Calculated properties

TaC(100)-supported Pd_3 cluster (bare support), lowest form found, unreacted with the surface | RPBE (remark: the same calculation in r2SCAN+rVV10 missed its lab check) | binding energy per atom against isolated adatoms (positive if bound) 0.27 eV | energy to detach one atom as an isolated adatom 0.39 eV | binding energy per atom against free atoms (positive if bound) 2.90 eV
wurtzite Al0.75Sc0.25N with Zr on 6.25% of the cation sites and compensating vacancies on 2.08% of the cation sites, (0001) film at +2% biaxial strain, one quasi-random Al32Sc12Zr3N48 cell | LDA (remark: not checked against measurements) | lattice constant a 3.325 Å | lattice constant c 4.705 Å
A-type La$_2$O$_3$, yttrium-yttrium pair (Y$_\text{La}$–Y$_\text{La}$), charge +1, spin 1/2, about Cs symmetry, nucleus: La with 7 O at 2.35 to 2.74 Å, 4.76 Å from the atom with the most spin | HSE06 | net spin on the atom (in its Voronoi cell) 0.003 electrons | net p spin on the atom (in its PAW sphere) 0.002 electrons
gaseous Nb(O)H, name: hydridooxoniobium | binary-encounter-Bethe (BEB) theory on G0W0 levels//ωB97X-D3(BJ) (remark: not checked against measurements) | total electron-impact ionization cross section at 8 eV 0.0573 Å² | total electron-impact ionization cross section at 10 eV 0.522 Å² | total electron-impact ionization cross section at 12 eV 1.17 Å² | total electron-impact ionization cross section at 15 eV 2.52 Å² | total electron-impact ionization cross section at 20 eV 4.34 Å² | total electron-impact ionization cross section at 30 eV 6.37 Å²
InGaZnO$_4$, oxygen recoil atom, layered, Ga/Zn-ordered structure, axes b < a < c, bonded to 2 Ga and 2 Zn, 182-atom cell at 0 K, kicked about 3° off the line of one of its bonds, away from that neighbour, 62° from pointing at a bonded neighbour, 102° from the c axis, on a line that passes 1.0 Å from the O atom 4.2 Å ahead, one trajectory after a recoil of 15.7 eV | r²SCAN molecular dynamics (remark: may be off, as a trajectory didn't conserve energy well) | kinetic energy of the struck atom (at 313.59 fs) 0.04 eV | kinetic energy of the struck atom (at 467.34 fs) 0.00 eV
gaseous Ni(HCOO)(NO) | ωB97X-D3(BJ) (remark: spin-contaminated) | dipole moment 0.76 D
amorphous oxide of Ga and Zn in the atomic ratio 5:1, O atom (bonded to 3 Ga; 2.70 Å from the defect) at interstitial H (charge -1; as a hydroxyl; nearest metals Ga at 2.3 Å, Ga at 2.4 Å, Ga at 2.6 Å, Zn at 2.7 Å and Ga at 3.1 Å) | r2SCAN (remark: such values missed their lab check; a learned potential made the glass; metals trap two of the electrons) | quadrupole coupling C_Q of ¹⁷O 6.38 MHz | field-gradient asymmetry η 0.04
gaseous CHFBr, name: bromofluoromethyl radical | G0W0@ωB97X-D3(BJ)//ωB97X-D3(BJ) (remark: not checked against measurements) | binding energy of occupied level 1 (counted from the highest, with levels of like energy grouped) 9.2 eV | binding energy of occupied level 2 (counted from the highest, with levels of like energy grouped) 11.6 eV | binding energy of occupied level 3 (counted from the highest, with levels of like energy grouped) 12.4 eV | binding energy of occupied level 4 (counted from the highest, with levels of like energy grouped) 13.7 eV | binding energy of occupied level 5 (counted from the highest, with levels of like energy grouped) 14.0 eV | binding energy of occupied level 6 (counted from the highest, with levels of like energy grouped) 16.5 eV
4H-SiC, magnesium dopant on a silicon site (Mg$_\text{Si}$), 4H polytype, charge 0, C3v symmetry, local vibrational mode: the 2nd highest of 3, mostly of atoms other than the defect's Mg, 2-fold degenerate, in a phonon gap | r2SCAN | share of the mode's kinetic energy (on a C 2.10 Å from the defect's Mg) 0.29 | share of the mode's kinetic energy (on a C 2.11 Å from the defect's Mg) 0.29 | share of the mode's kinetic energy (on the defect's Mg) 0.04 | share of the mode's kinetic energy (on a nearby Si, the highest in share of 4 such) 0.04 | share of the mode's kinetic energy (on a nearby Si, the 2nd highest in share of 4 such) 0.04 | share of the mode's kinetic energy (on a nearby Si, the 3rd highest in share of 4 such) 0.04
gaseous RuH2(CO), name: carbonyldihydridoruthenium | binary-encounter-Bethe (BEB) theory on G0W0 levels//ωB97X-D3(BJ) (remark: not checked against measurements) | total electron-impact ionization cross section at 70 eV 11.0 Å² | total electron-impact ionization cross section at 100 eV 10.8 Å² | total electron-impact ionization cross section at 200 eV 8.76 Å² | total electron-impact ionization cross section at 500 eV 5.27 Å² | total electron-impact ionization cross section at 1000 eV 3.23 Å²
the gas-phase abstraction B(CH3)3 + OH → B(CH2)(CH3)2 + H2O | transition-state theory with Eckart tunneling on PBE0-D3(BJ)//ωB97X-D3(BJ) | log10 of the rate constant in cm³ molecule⁻¹ s⁻¹ (100 °C, high-pressure limit) -10.7 | log10 of the rate constant in cm³ molecule⁻¹ s⁻¹ (200 °C, high-pressure limit) -11.0 | log10 of the rate constant in cm³ molecule⁻¹ s⁻¹ (300 °C, high-pressure limit) -11.1 | log10 of the rate constant in cm³ molecule⁻¹ s⁻¹ (400 °C, high-pressure limit) -11.2
formation of HCOO* and H* from HCOOH* on the Rh(111) slab with EtCp preadsorbed at a surface density of 1.9 nm⁻², 1.57 nm² cell | harmonic transition-state theory on r²SCAN+rVV10//rev-vdW-DF2 (remark: the same calculation in rev-vdW-DF2 missed its lab check on clean surfaces' barriers; any barrier to entering the layer is left out; the slab's lower magnetic state isn't used) | log10 of the reaction probability per collision from the gas (300 °C, if the layer doesn't block it) 0.0
rutile TiO$_2$, gold dopant on a titanium site (Au$_\text{Ti}$), net spin 0 μB at charge -1 and 1 μB at charge -2 | HSE06 (remark: depends on the cell's size; a lower state was found) | mass-weighted displacement ΔQ between the charge states (-1/-2) 1.81 amu^½ Å | largest displacement of an atom between the charge states (-1/-2) 0.15 Å
surface-bound CH$_3$O on the (100) facet of iridium, 1.19 nm² cell | rev-vdW-DF2 (remark: a forced packing, past saturation) | mean formation energy per adsorbate (10.9 per nm², against CH4(g), H2O(g) and H2(g)) 1.40 eV
C-for-Si substitution in the near-interface region of the Al$_2$O$_3$/4H-SiC(0001) stack, 0.6 Å into the 4H-SiC from interface 2, the C face, (000-1), of 4H-SiC against Al2O3, at a site bonded to 4 C | HSE06 (remark: one site in one model; includes a wider rearrangement of the stack; this method missed its lab check) | effective correlation energy U (charge +1) 0.18 eV | effective correlation energy U (charge 0) -0.34 eV
ordered Mg$_{0.5}$Zn$_{0.5}$O (Pmc2$_1$), chlorine dopant on an oxygen site (Cl$_\text{O}$), an ordered alloy, on the 2a site with 2 Mg + 2 Zn neighbours at a mean 1.98 Å | HSE06 + a hydrogenic model with r²SCAN's band mass (remark: the host's gap may be too narrow; this method missed its lab check) | transition level above valence band (+1/0) 3.78 eV | transition level below conduction band (+1/0) 0.08 eV
amorphous In-Ga-Zn oxide (In:Ga:Zn = 1:4:1), O atom (bonded to 3 In and 1 Ga; 2.68 Å from the defect) at an O vacancy (charge 0; the missing O was bonded to 3 In and 1 Ga; nearest metals Ga at 1.6 Å, In at 1.8 Å, In at 2.6 Å, In at 2.7 Å and Ga at 3.2 Å) | r2SCAN (remark: such values missed their lab check; a learned potential made the glass) | quadrupole coupling C_Q of ¹⁷O 1.56 MHz | field-gradient asymmetry η 0.88
MgO, scandium dopant on a magnesium site (Sc$_\text{Mg}$), net spin 0 μB at charge +1 and 1 μB at charge 0 | HISS (remark: this method missed its lab check) | transition level above valence band (+1/0) 6.81 eV | transition level below conduction band (+1/0) 1.00 eV
Zn adatom on Ag(100) | r²SCAN+rVV10 (remark: this method missed its lab check on barriers) | hopping diffusion barrier in the easiest direction 0.373 eV | barrier for exchange with a surface atom 0.509 eV
an NbOI2-type monolayer of TaOFCl (F above, Cl below), in a form with no polar shift, on the polar form's lattice | r2SCAN (remark: not checked against measurements; it has no polar well) | energy relative to the polar form -0.03 meV per 8-atom cell
zinc-blende GaP (F-43m), Mg on Ga's site next to a vacancy of P, charge 0, atom: Ga with 3 P at 2.38 to 2.41 Å, 2.1 Å from the defect | r2SCAN (remark: the vacancy's electrons may be shared out unevenly) | Bader charge of Ga (ground state) 0.41 e | change in the Bader charge of Ga (from the perfect crystal) -0.39 e
reaction Al(CH$_3$)$_2$Cl* → Al(CH$_3$)$_2$* + Cl* on Al/Ni-terminated NiAl(110) with 2.4 dmap (1-dimethylamino-2-propoxide) per nm² preadsorbed, 1.64 nm² cell, dmap: 1-dimethylamino-2-propoxide | RPBE//rev-vdW-DF2 (remark: the layer has a lower arrangement that the search missed) | activation barrier from the adsorbed reactant 0.27 eV
amorphous oxide of Ga and Zn in the atomic ratio 2:1, Zn atom (bonded to 4 O at 1.89 to 2.41 Å), defect-free, quenched sample 7 | r2SCAN (remark: such values missed their lab check; a learned potential made the glass) | quadrupole coupling C_Q of ⁶⁷Zn 34.8 MHz | field-gradient asymmetry η 0.74
tetragonal (P42/nmc) HfO2 with Al on 3.12% of the cation sites and P on 3.12% of the cation sites, stress-free, one quasi-random Hf30AlPO64 cell | LDA (remark: the same calculation in r2SCAN+rVV10 missed its lab check; a more distorted form of the stress-free polar phase is lower; the tetragonal cell is distorted, and is tetragonal only on average) | energy relative to the polar Pca21 phase -26.0 meV per formula unit
ordered Hf$_{0.5}$Zr$_{0.5}$O$_2$ (Pc), silicon-vacancy pair (Si$_\text{Hf}$–V$_\text{O}$), polar orthorhombic phase, Hf and Zr in alternate (001) planes, charge -1, spin 1/2, on the O site with 2 Hf and 1 Zr at a mean 2.11 Å, about C1 symmetry, nucleus: O with 2 Zr at 2.05 to 2.13 Å and 1 Hf at 2.09 Å, 3.04 Å from the atom with the most spin | r²SCAN on HSE06 geometries (remark: in a test radical the isotropic part was over 25% off the all-electron value) | isotropic ¹⁷O hyperfine coupling a -10.7 MHz | axial ¹⁷O hyperfine coupling b (A∥ = a + 2b) -1.30 MHz
SiH$_3$Cl(ads) → SiH$_2$Cl(ads) + H(ads) on Si-terminated NbSi$_2$(10$\bar{1}$2), CH$_3$-precovered at 7.8 nm⁻², 1.53 nm² cell | harmonic transition-state theory on rev-vdW-DF2 (remark: this method missed its lab check on clean surfaces' barriers; the surface itself rearranges; the layer rearranges into a higher form than its reference, and a lower one may exist; may include a further rebuilding of the surface) | log10 of the forward rate constant in s⁻¹ (200 °C) 13.0 | log10 of the forward rate constant in s⁻¹ (300 °C) 13.0 | log10 of the forward rate constant in s⁻¹ (400 °C) 13.1 | log10 of the backward rate constant in s⁻¹ (300 °C, per site at unit coverages) 8.3
ruthenium interstitial in amorphous TeO$_2$, charge 0, mean over cells' lowest sites | HSE06 on r²SCAN geometries (remark: not checked against measurements; a learned potential made the glass) | solution energy (against a free Ru atom) -4.23 eV
Al(C2H5)Cl2(ads) → AlCl2(ads) + C2H5(ads) on Al/Cu-terminated θ CuAl2(101) | rev-vdW-DF2 (remark: this method puts whole depositions too far uphill) | reaction energy (each species adsorbed separately) 0.21 eV
sinoite (Si$_2$N$_2$O), nickel dopant on a silicon site (Ni$_\text{Si}$), charge +1, spin 5/2, about C1 symmetry, nucleus: Ni with 1 O at 1.75 Å and 3 N at 1.85 to 1.89 Å, part of the defect and with the most spin | HSE06 (remark: transition-metal guests' couplings missed their lab check; the orbital term is left out, and may be large) | axial ⁶¹Ni hyperfine coupling b (A∥ = a + 2b) -4.48 MHz
Zr-site-substituted BaZrO$_3$ in the perovskite structure (4 Sn per 8 f.u.), one quasi-random cell, stress-free, space group P2/m, pseudocubic axes a ≤ b ≤ c | PBEsol (remark: not checked against measurements; its symmetry isn't settled) | lattice constant a 4.149 Å | lattice constant b 4.150 Å | lattice constant c 4.153 Å | volume per formula unit 71.51 Å³ | mean bond angle at the anions that join octahedra 177.0 degrees
Ga$_2$O$_3$ with an amorphous structure, O atom (bonded to 3 Ga; 2.99 Å from the defect) at an O vacancy holding one H (charge -1; as H on metal; the missing O was bonded to 3 Ga; nearest metals Ga at 1.5 Å, Ga at 1.7 Å, Ga at 2.0 Å, Ga at 3.1 Å and Ga at 3.3 Å) | HSE06 on r²SCAN geometries (remark: such values missed their lab check; a learned potential made the glass; metals trap two of the electrons) | quadrupole coupling C_Q of ¹⁷O 5.36 MHz
amorphous Ga-Zn oxide (Ga:Zn = 1:2), O atom (bonded to 1 Ga and 3 Zn; to 1 Ga and 2 Zn without the defect; 3.22 Å from the defect) at interstitial H (charge -1; as H on metal; nearest metals Zn at 1.6 Å, Zn at 2.0 Å, Zn at 2.4 Å, Ga at 2.5 Å and Ga at 2.9 Å) | r2SCAN (remark: not checked against measurements; a learned potential made the glass; usually not the lowest form at this charge; includes a lasting rearrangement of the glass; without the cell's charged background, about 0.2 eV higher per unit of positive charge; with the core hole its sign may differ) | initial-state O 1s binding-energy shift (relative to its element's mean in the defect-free film) -0.58 eV | initial-state O 1s binding-energy shift (relative to the same atom without the defect) 0.03 eV